Crystal	Functional	Remark	Result
Ge (110) contacted by PtGe2	r2SCAN	-	γ_int 0.56 J/m^2
CuAlSe2 (103) (I-42d) with an AgGaS2 (103) (I-42d) overlayer, fit 2	r2SCAN+rVV10 with dielectric-dependent hybrid r2SCAN band edges	not checked against measurements	hole barrier from AgGaS2 into CuAlSe2 -0.67 eV; electron barrier from CuAlSe2 into AgGaS2 -0.58 eV
Si (001) contacted by ZrSi2, with interfacial Mg	r2SCAN	-	γ_int 1.10 J/m^2
CuAlSe2 (110) (I-42d) with a CuInS2 (110) (I-42d) overlayer, fit 2	r2SCAN+rVV10 with HSE06 band edges	this method missed its lab check	electron barrier from CuAlSe2 into CuInS2 -1.13 eV
film of Si (100) (Fd-3m) on BaO (100) (Fm-3m)	r2SCAN+rVV10	-	work of separation 2.22 J/m^2; closest atomic contact across the interface 1.75 Å; interface dipole (ID) 4.06 eV
AlAs (001) contacted by AuGa2	r2SCAN	-	γ_int 0.67 J/m^2
film of Sn (110) (I41/amd) on Sb2Se3 (100) (Pnma)	r2SCAN+rVV10	-	closest atomic contact across the interface 2.78 Å; interface dipole (ID) 0.25 eV
film of Bi (0001) (R-3m) on VRh3 (111) (Pm-3m)	r2SCAN+rVV10	-	work of separation 1.71 J/m^2; closest atomic contact across the interface 2.77 Å; contact potential difference V_CPD -0.90 eV
film of ScSb (100) (Fm-3m) on BN (0001) (P63/mmc)	r2SCAN+rVV10	-	closest atomic contact across the interface 3.81 Å; interface dipole (ID) 0.33 eV
film of ScAlN2 (010) (Pmc21) [wurtzite (10-10)] on PbTe (100) (Fm-3m)	r2SCAN+rVV10	-	work of separation 1.00 J/m^2; closest atomic contact across the interface 2.41 Å; interface dipole (ID) -1.41 eV
Ge (111) contacted by ScCo	r2SCAN	-	γ_int -0.02 J/m^2
crystalline NbTaC2 electrode on amorphous HfO2, interfacial oxygen 4.5 nm⁻²	r2SCAN with HSE06 band edges	a learned potential made the glass; doubtful	hole barrier height 3.934 eV
film of Ag2GeS3 (100) (Cmc21) on In2Se3 (10-10) (P61)	r2SCAN+rVV10	-	work of separation 0.60 J/m^2; closest atomic contact across the interface 2.58 Å; interface dipole (ID) -0.31 eV
film of Ru2B3 (10-11) (P63/mmc) on Cu2HgSiTe4 (001) (I-42m)	r2SCAN+rVV10	-	closest atomic contact across the interface 2.02 Å; interface dipole (ID) 0.35 eV
WO3 (001) (P4/nmm) with a Ba3SiO5 (001) (I4/mcm) overlayer	r2SCAN+rVV10 with HSE06 band edges	-	hole barrier from Ba3SiO5 into WO3 1.35 eV; electron barrier from WO3 into Ba3SiO5 4.63 eV
film of Ta3B2 (100) (P4/mbm) on HoAs (100) (Fm-3m)	r2SCAN+rVV10	-	work of separation 2.23 J/m^2; closest atomic contact across the interface 2.62 Å; contact potential difference V_CPD 0.28 eV
amorphous SiO2/predominantly crystalline HfO2 with an oxide layer of 50% dysprosium and 50% samarium	r2SCAN with HSE06's opening	a learned potential made the glass; 4f levels left out	calculated slab band gap 4.943 eV
film of ZrPtGe (001) (Pnma) on LaH2 (111) (Fm-3m)	r2SCAN+rVV10	-	work of separation 2.84 J/m^2; closest atomic contact across the interface 1.73 Å; contact potential difference V_CPD 1.98 eV
LaAlO3 (110) (Pm-3m) with a Ga2AsP (100) (P-4m2) [zincblende (110)] overlayer	r2SCAN+rVV10 with HSE06 band edges	-	hole barrier from Ga2AsP into LaAlO3 3.73 eV; electron barrier from LaAlO3 into Ga2AsP 0.63 eV
Pnnm CuSe2(101) on Fd-3m Si(100)	r2SCAN+rVV10 with HSE06 band edges	this method failed a lab check: a barrier's change between two metals on one substrate	electron barrier height 0.46 eV; hole barrier height 0.66 eV
4H SiC (11-20) with an AlN (11-20) (P63mc) overlayer	r2SCAN+rVV10 with HSE06 band edges	this method missed its lab check	hole barrier from AlN into SiC -1.99 eV; electron barrier from SiC into AlN 0.52 eV
largely disordered Cr3Sr on amorphous Al2O3 with 2 O/nm² between them	r2SCAN	a learned potential made the glass	work function Φ of the detached electrode 2.691 eV; unrelaxed W_ad 3.166 J/m^2
monolayer ZrNCl stacked on monolayer SbI3	r2SCAN+rVV10 with HSE06 band edges	this method failed a lab check: barrier for holes	hole barrier from SbI3 into ZrNCl 0.955 eV
CoAl(110) on Zr-ended CaZrO3(010) (orthorhombic perovskite structure)	r2SCAN+rVV10	this method failed a lab check: a work of adhesion's change between two substrates	work of separation 1.42 J/m^2; work of adhesion (lesser of the work of separation and twice the metal surface energy) 1.42 J/m^2; contact angle 118 °